{"compound": "Sr-Sn compound Sr5Sn2", "space_group": "C2/c", "system": "(001) surface, 12.6 Å slab", "method": "BEEF-vdW", "WF [eV]": 3.21}
{"compound": "W-Cr compound W7Cr6", "space_group": "R-3m", "system": "(10-11) surface, 8.2 Å slab", "method": "HISS", "WF [eV]": 4.57}
{"compound": "Mg-Rh-Cu compound Mg3RhCu2", "space_group": "P-3m1", "system": "(10-10) surface, 3.8 Å slab", "method": "r²SCAN+D3(BJ)-ATM", "WF [eV]": 3.50}
{"compound": "Mg-Sc-Hf compound MgScHf", "space_group": "P4/nmm", "system": "(100) surface, 9.5 Å slab", "method": "DFT (PBEsol)", "WF [eV]": 3.36}